Calculated properties

* organosilicate glass (SiCOH) with 25% of the bridging O atoms replaced by CH₂ (Si₃₂C₁₆O₄₈H₃₂ supercell), one H2O molecule, site of lowest insertion energy in one supercell, nearest atom of the unperturbed glass 2.22 Å from its center, tightest contact H–O 1.92 Å: PBE0-D3(BJ) on r2SCAN+rVV10 geometries (remark: not checked against measurements; the glass is a bond-switching model) energy of solution from the gas phase (negative if energetically favourable) -0.53 eV
* tantalum nitride Ta₂N (space group #162), interstitial gold (Auᵢ): DFT (r2SCAN) (remark: not checked against measurements) heat of solution of Au from bulk gold 7.32 eV
* ZrSi2 (space group Cmcm), H trapped at a vacancy of Si, the lowest of the inequivalent Si sites, H next to 2 Zr and 2 Si, including the vacancy's formation, H taken from H2 gas, removed Si referred to the pure element: RPBE on rescaled r2SCAN geometries (remark: not checked against measurements) solution energy E_sol excluding zero-point energy 1.06 eV, zero-point-corrected dissolution energy (zero-point term from r²SCAN) 1.08 eV
* an extra Li atom in amorphous ZnSnO3, charge +1, Fermi level at mid-gap, mean over cells' lowest sites: DFT (r2SCAN) (remark: not checked against measurements; a learned potential made the glass) formation energy with μ_Li = E(bulk Li) -3.48 eV, solution energy relative to a free Li atom -5.05 eV
* a-SiOCN (11 at.% H, Si₄₀O₄₀N₁₈C₁₀H₁₄ supercell), one NH3 molecule, site of lowest insertion energy in one supercell, nearest atom of the unperturbed glass 1.99 Å from its center, tightest contact N–H 1.87 Å: r2SCAN+rVV10 (remark: not checked against measurements; the glass is a bond-switching model) energy of solution from the gas phase (negative if energetically favourable) -0.74 eV, change in zero-point energy on dissolution 0.09 eV
* a-C:H (36 at.% H, C₉₆H₅₄), one Ar atom, site of lowest insertion energy in one supercell, nearest atom of the unperturbed glass 2.35 Å from its center, tightest contact Ar–H 2.44 Å: r2SCAN on r2SCAN+rVV10 geometries (remark: not checked against measurements; the glass is a bond-switching model) energy of solution from the gas phase (negative if energetically favourable) 0.50 eV
* cobalt silicide CoSi₂ (space group #225), tungsten replacing silicon (W_Si), rich limits from the elemental reference phases or the onset of spontaneous vacancy formation, neglecting secondary compound phases: DFT (r2SCAN) (remark: not checked against measurements) solution energy of W under Co-rich conditions, relative to bulk W 0.36 eV, solution energy of W under Si-rich conditions, relative to bulk W 0.97 eV
* niobium nitride Nb₂N (space group #162), interstitial cobalt (Coᵢ): RPBE on r2SCAN geometries (remark: not checked against measurements) heat of solution of Co from bulk cobalt 3.39 eV
* Ta (space group #229), interstitial chlorine (Clᵢ), most stable position, Cl coordination: 6 Ta, Cl source: Cl₂(g): RPBE on rescaled r2SCAN geometries (remark: not checked against measurements) solution energy E_sol excluding zero-point energy 2.12 eV, zero-point-corrected dissolution energy (zero-point term from r²SCAN) 2.17 eV
* an extra Co atom in amorphous HfO2, charge +3, Fermi level at mid-gap, mean over cells' lowest sites: PBEsol on r2SCAN geometries (remark: not checked against measurements; a learned potential made the glass; this method may prefer other sites) formation energy with μ_Co = E(bulk Co) 2.44 eV, solution energy relative to a free Co atom -3.38 eV
* Si₃N₄ in the amorphous state, one Ne atom, site of lowest insertion energy in one supercell, nearest atom of the unperturbed glass 2.43 Å from its center, tightest contact Ne–N 2.50 Å: r2SCAN on r2SCAN+rVV10 geometries (remark: not checked against measurements; a learned potential made the glass) energy of solution from the gas phase (negative if energetically favourable) 0.41 eV
* interstitial Mo in amorphous Zn₂SiO₄, q = 0, average of the lowest-energy sites of the cells: PBEsol on r2SCAN geometries (remark: not checked against measurements; a learned potential made the glass; charge or spin leaves the guest in some cells; an electronic state is unsure) formation energy with μ_Mo = E(bulk Mo) 2.37 eV, solution energy relative to a free Mo atom -4.74 eV
* titanium boride TiB₂ (space group #191), interstitial nickel (Niᵢ): RPBE on r2SCAN geometries (remark: not checked against measurements; may not be converged with the cell's size) heat of solution of Ni from bulk nickel 6.88 eV
* Au-Al compound AuAl₂ (space group #225), bound F–vacancy pair, with the vacancy on the Au site,, Au vacancy creation plus F insertion beside 2 Al, chemical potentials set by F₂ gas and pure gold: DFT (r2SCAN) (remark: not checked against measurements) solution energy E_sol excluding zero-point energy -0.81 eV, solution energy E_sol including zero-point energy -0.79 eV
* interstitial La in amorphous Si₂N₂O, q = +3 e, Fermi level in mid-gap, arithmetic mean over the global-minimum sites of the cells: r2SCAN+rVV10 on r2SCAN geometries (remark: not checked against measurements; a learned potential made the glass; the guest binds to a flaw of the glass in some cells) formation energy with μ_La = E(bulk La) -0.68 eV, solution energy relative to a free La atom -4.89 eV
* rhodium silicide RhSi (space group #62), interstitial oxygen (Oᵢ), most stable position, O coordination: 3 Si + 1 Rh, O precursor: H₂O, by-product: H₂: DFT (r2SCAN) (remark: not checked against measurements) solution energy E_sol excluding zero-point energy 2.73 eV, solution energy E_sol including zero-point energy 2.52 eV
* an extra Ru atom in amorphous Nb2O5, charge +1, Fermi level at mid-gap, mean over cells' lowest sites: r2SCAN+rVV10 on r2SCAN geometries (remark: not checked against measurements; a learned potential made the glass; charge or spin leaves the guest in some cells) formation energy with μ_Ru = E(bulk Ru) 0.63 eV, solution energy relative to a free Ru atom -6.04 eV
* amorphous ZrSiO4, one He atom, at one cell's lowest site, centred 2.71 Å from the nearest atom of the undisturbed glass, closest contact He to O 2.72 Å: r2SCAN+rVV10 (remark: not checked against measurements; a learned potential made the glass) energy of solution from the gas phase (negative if energetically favourable) 0.02 eV, change in zero-point energy on dissolution 0.04 eV
* Ni-Al compound NiAl (space group #221), tin replacing nickel (Sn_Ni): optB86b-vdW on r2SCAN geometries (remark: not checked against measurements) defect formation energy of dissolved Sn, chemical potentials fixed by bulk Sn and bulk Ni 3.54 eV
* Cu-Al compound CuAl₂ (space group #140), hafnium replacing copper (Hf_Cu), rich limits from the elemental reference phases or the onset of spontaneous vacancy formation, neglecting secondary compound phases: optB86b-vdW on r2SCAN geometries (remark: not checked against measurements) solution energy of Hf under Cu-rich conditions, relative to bulk Hf 1.70 eV, solution energy of Hf under Al-rich conditions, relative to bulk Hf 1.22 eV
* NiSi (space group Pnma), interstitial S, most stable site, S takes a site of Ni and pushes that atom out, S next to 2 Ni and 4 Si, host Ni displaced off the lattice sites, S taken from S2 gas: r2SCAN+rVV10 on rescaled r2SCAN geometries (remark: not checked against measurements) solution energy E_sol excluding zero-point energy 2.81 eV, zero-point-corrected dissolution energy (zero-point term from r²SCAN) 2.84 eV
* interstitial Mo in amorphous AlN, q = +2 e, Fermi level in mid-gap, arithmetic mean over the global-minimum sites of the cells: PBEsol on r2SCAN geometries (remark: not checked against measurements; a learned potential made the glass) formation energy with μ_Mo = E(bulk Mo) 3.34 eV, solution energy relative to a free Mo atom -3.78 eV
* interstitial Pd in amorphous Ru₅₀Ta₅₀, largest interstitial voids as initial sites, relaxed, arithmetic mean over sites: RPBE on r2SCAN geometries (remark: not checked against measurements; a learned potential made the glass) formation energy with μ_Pd = E(bulk Pd) 0.16 eV
* titanium nitride Ti₂N (space group #136), platinum replacing nitrogen (Pt_N), rich limits from the elemental reference phases or the onset of spontaneous vacancy formation, neglecting secondary compound phases: optB86b-vdW on r2SCAN geometries (remark: not checked against measurements) solution energy of Pt under Ti-rich conditions, relative to bulk Pt 2.31 eV, solution energy of Pt under N-rich conditions, relative to bulk Pt 6.66 eV